| crystal | symmetry | system | theory | remark | result |
|---|---|---|---|---|---|
| M'-LuTaO4 | P2/c | +2% biaxial strain in the (100) plane, other dimensions held | r²SCAN | - | harmonic average of the effective mass of holes over crystal directions 1.422 m_e; total energy per atom referenced to zero strain 7.920 meV atom⁻¹; average in-plane stress (tensile positive) 5.169 GPa |
| Al$_{4}$CuNiRh$_{2}$ | Amm2 | - | r²SCAN+rVV10 | - | density of states within about 0.2 eV of the Fermi energy 0.364 states/eV per atom |
| BaTiIrGa | F-43m | - | r²SCAN0 | - | calculated E$_{gap}$ 1.15 eV |
| LuY$_{3}$La$_{2}$O$_{9}$ | P3m1 | - | SevenNet-l3i5 (machine-learned potential) | - | V/N 14.6 Å³ per atom |
| Pd$_{3}$Se$_{4}$ | C2/m | - | optB88-vdW | - | density of states within about 0.2 eV of the Fermi energy 0.469 states/eV per atom |
| LaLi$_{2}$RbCl$_{6}$ | R$\bar{3}$ | - | r²SCAN | - | V/N 30.8 Å³ per atom |
| TaTi3Al8 | Cm | - | rev-vdW-DF2 | - | density of states within about 0.4 eV of the Fermi energy 0.442 states/eV per atom |
| Co$_{6}$NiTi | I4/mmm | - | GGA-PBEsol | - | density of states within about 0.4 eV of the Fermi energy 1.197 states/eV per atom; near-E$_{F}$ spin polarization -45.13 %; largest atomic spin magnetic moment 1.330 Bohr magnetons; MAE (positive for easy axis) 0.001 meV atom⁻¹; K$_{u}$ 0.009 MJ/m³; atomic orbital magnetic moment (most magnetic element) 0.063 Bohr magnetons |
| Mg6Te5Se | C2/m | - | DFT-LDA | doubtful: it includes the strain energy of another functional's geometry | enthalpy of formation -0.90 eV/atom |
| ZnCdMgTe$_{3}$ | P6$_{3}$mc | - | GGA-PBEsol | - | B$_{0}$ 42 GPa |
| AlTlCs$_{2}$Cl$_{6}$ | Fm$\bar{3}$m | +0.75% (111) biaxial strain | PET-OMat-S+D3(BJ) (machine-learned potential) | - | total energy per atom referenced to zero strain 0.281 meV atom⁻¹; average in-plane stress (tensile positive) 0.192 GPa |
| Cu$_{2}$AuGeTe$_{4}$ | I$\bar{4}$2m | - | r²SCAN | - | unit-cell parameter a 6.059 Å; cell parameter along the c axis 11.94 Å; crystal density 6.870 g cm⁻³; average nearest-neighbour interatomic distance 2.582 Å; shortest Te–neighbor distance in the first coordination shell 2.551 Å; maximum first-shell bond length around tellurium 2.703 Å |
| Na6GeSO8 | I41/amd | - | r²SCAN | - | CBM effective mass 0.53 m_e |
| PbCoMn$_{2}$ | F$\bar{4}$3m | - | DFT-LDA | - | density of states within about 0.2 eV of the Fermi energy 1.333 states/eV per atom; average band velocity magnitude at E$_{F}$ 2.081 10⁵ m/s; near-E$_{F}$ spin polarization -54.62 %; largest atomic spin magnetic moment 3.143 Bohr magnetons |
| ordered In$_{0.5}$Al$_{0.5}$Te | Cm | +3% [100] uniaxial strain, lateral dimensions fixed | optB86b-vdW | - | calculated direct gap E$_{g}$,dir 0.719 eV |
| NbMnIn | P63/mmc | - | MACE-MPA-0 (machine-learned potential) | - | enthalpy of formation 0.08 eV/atom |